DFT results

We ran SevenNet-0+D3(BJ) (machine-learned potential) on the (110) facet of zinc-blende indium monophosphide (16.6 Å thick film) and found that its surface energy is 0.75 J/m2. When the (110) surface of InP (F-43m) is measured, the surface energy is 0.86 J/m² ((110) face, fracture surface energy). We ran PET-OMat-S (machine-learned potential) on the (110) facet of Fe4Ni [I4/m] (8.8 Å thick film) and found that its surface energy is 2.55 J/m2. We ran r2SCAN meta-GGA on the (100) facet of KAgSb2S4 [C2] (6.8 Å thick film) and found that its surface energy is 0.12 J/m2. We ran WC on the (100) facet of TiW4 [C2/m] (19.4 Å thick film) (remark: doubtful: it includes the strain energy of another functional's geometry) and found that its surface energy is 3.67 J/m2. We ran GGA-PBE on the (010) facet of Bi2Sb2SeTe5 [Cm] (4.3 Å thick film) (remark: doubtful: it includes the strain energy of another functional's geometry) and found that its surface energy is 0.18 J/m2. We ran GGA-PBEsol on the (001) facet of C54 titanium digermanide [Fddd] (8.8 Å thick film) (remark: doubtful: it includes the strain energy of another functional's geometry) and found that its surface energy is 1.79 J/m2. When the (111) facet of HgAg3 [Pm-3m] (7.1 Å thick film) is calculated with SevenNet-0 (machine-learned potential), the surface energy is 0.52 J/m2. When the (11-20) facet of BaCd2SbBi [P3m1] (9.9 Å thick film) is calculated with GGA-PBE, the surface energy is 0.35 J/m2. When the (100) facet of silicon(IV) oxide (SiO2) [Pna21] (12.7 Å thick film) is calculated with non-SCC DFTB (tight binding), the surface energy is 1.09 J/m2. Experimentally, SiO2 (phase not stated) has a mean surface energy of 0.287 J/m² (surface free energy in vacuo). We ran GGA-PBEsol on the (001) facet of TiGeSi [C2/c] (4.3 Å thick film) and found that its surface energy is 1.80 J/m2. When the (11-20) facet of GaAl3O6 [R-3] (4.9 Å thick film) is calculated with GGA-PBEsol, the surface energy is 1.54 J/m2. We ran PET-OMat-S (machine-learned potential) on the (010) surface of WGeSi [Cm] (4.6 Å film) and found that its surface energy is 1.65 J/m2. When the (001) facet of C49 titanium disilicide [Cmcm] (3.6 Å thick film) is calculated with r2SCAN+rVV10 (remark: doubtful: it includes the strain energy of another functional's geometry), the surface energy is 1.98 J/m2. We ran GGA-PBE on the (010) facet of IrPt [Pmmn] (9.6 Å thick film) (remark: doubtful: it includes the strain energy of another functional's geometry) and found that its surface energy is 2.36 J/m2. When the (110) facet of zinc telluride (ZnTe) [F-43m] (8.7 Å thick film) is calculated with PBE+D3 (remark: doubtful: it includes the strain energy of another functional's geometry), the surface energy is 0.42 J/m2. Experiment gives the (110) surface of ZnTe (F-43m) a surface energy of 0.56 J/m² ((110) face, fracture energy, fracture experiments). When the (110) facet of cubic indium monoarsenide [F-43m] (6.6 Å thick film) is calculated with r2SCAN meta-GGA (remark: doubtful: it includes the strain energy of another functional's geometry), the surface energy is 0.61 J/m2. Experiment gives it a surface energy of 0.43 J/m² (single crystal, (110) face, indentation). We ran GGA-PBEsol on the (11-20) facet of WMo6 [R-3] (5.9 Å thick film) and found that its surface energy is 3.42 J/m2. When the (11-20) surface of FeNi [P-6m2] (8.8 Å film) is calculated with PET-OMat-S (machine-learned potential), the surface energy is 2.33 J/m2. We ran SevenNet-0 (machine-learned potential) on the (010) facet of GeSiN2O [Cc] (8.6 Å thick film) and found that its surface energy is 1.76 J/m2. We ran GGA-PBEsol on the (11-20) facet of CdZnSSe [R3m] (4.0 Å thick film) and found that its surface energy is 0.26 J/m2. We ran r2SCAN meta-GGA on the (11-20) facet of HfZrNbN3 [P3m1] (9.5 Å thick film) and found that its surface energy is 2.54 J/m2. When the (010) surface of orthorhombic NiGe [Pnma] (6.8 Å film) is calculated with PET-OMat-S (machine-learned potential), the surface energy is 1.36 J/m2. When the (010) facet of WMo [Cmmm] (4.5 Å thick film) is calculated with EAM (force field), the surface energy is 2.37 J/m2. When the (010) surface of SnPbSi3CGe4 [Cm] (5.8 Å film) is calculated with GGA-PBE, the surface energy is 0.57 J/m2. When the (11-20) surface of TiTaCN [R3m] (4.6 Å film) is calculated with PET-OMAD-S (machine-learned potential), the surface energy is 3.38 J/m2. When the (010) facet of In3PAsSb [Cm] (6.5 Å thick film) is calculated with PET-OMAD-S (machine-learned potential), the surface energy is 0.54 J/m2. We ran GGA-PBE on the (001) facet of palladium diselenide (PdSe2) [Pa-3] (6.3 Å thick film) and found that its surface energy is 0.18 J/m2. We ran DFT-LDA on the (11-20) surface of CdZnSe2 [P3m1] (8.1 Å film) and found that its surface energy is 0.38 J/m2. We ran GGA-PBEsol on the (110) facet of TaMn2Al [Fm-3m] (8.4 Å thick film) and found that its surface energy is 2.71 J/m2. When the (001) facet of monoclinic zirconium(IV) oxide (5.3 Å thick film) is calculated with DFT-LDA (remark: doubtful: it includes the strain energy of another functional's geometry), the surface energy is 1.56 J/m2. In experiments on ZrO2 (monoclinic, P21/c), the mean surface energy is 2.9 J/m² (surface enthalpy, hydrated surface, averaged over facets, calorimetry on nanoparticles). We ran GGA-PBE on the (001) facet of rock-salt lead monoselenide [Fm-3m] (9.1 Å thick film) (remark: doubtful: it includes the strain energy of another functional's geometry) and found that its surface energy is 0.27 J/m2. When the (10-10) surface of Ni2Ge3 [P-3m1] (3.5 Å film) is calculated with SevenNet-l3i5 (machine-learned potential), the surface energy is 0.97 J/m2.